HSE06+BSE gives ordered Ge<sub>0.25</sub>Si<sub>0.75</sub>O<sub>2</sub> (Pmmm) a refractive index at 589 nm with excitons of 1.865.

HSE06+BSE gives NaCaSeCl (R3m) a refractive index at 589 nm with excitons of 2.176.

G0W0+BSE gives BAl2N3 (Cmc21) a refractive index at 589 nm with excitons of 2.157.

HSE06+BSE gives SnHfO3 (R3m) a refractive index at 589 nm with excitons of 2.564.